GaIn3Te4, 2D sheet, under an in-plane biaxial strain of +1.5% by LDA -> CBM depth below vacuum 4.6 eV
IrCoRuSi6 [I4mm, No. 107] by PBE -> E_form -0.4 eV atom⁻¹
Hg2SeTe [P3m1, No. 156] by PBEsol -> frequency of the lowest Γ-point optical mode (negative values denote imaginary frequencies) 18.06 cm-1
GaCuSeTe [P4/mmm, No. 123] by PBE -> volume 21 Å³/atom